* wurtzite aluminium nitride (P6$_3$mc, No. 186), hafnium-oxygen pair (Hf$_{Al}$–O$_{N}$), charge -1, spin 1/2, about Cs symmetry, nucleus: N with 3 Al at 1.86 to 1.89 Å and 1 Hf at 2.09 Å, 2.09 Å from the atom with the most spin, mean of 2 alike: HSE06 hybrid DFT isotropic part of the nitrogen-14 hyperfine tensor 0.71 MHz, ¹⁴N dipolar HFCC A$_{dip}$ (A∥ = A$_{iso}$ + 2A_dip) 1.34 MHz, ¹⁴N nuclear quadrupole coupling constant -0.83 MHz, EFG asymmetry parameter η 0.53, net spin within the atom's Voronoi cell 0.042 electrons, l = 1 component of the spin population in the atom's PAW sphere 0.010 electrons